Computed values

Q: What does HSE give for the Ta_{Ge} defect in α-quartz GeO₂ (P3₁21) (remark: spin-orbit coupling matters here, and is left out; less sure for a partly filled d or f shell; the host's gap may be too narrow; this method missed its lab check)?
A: The transition level below conduction band (+1/-1) is 0.67 eV.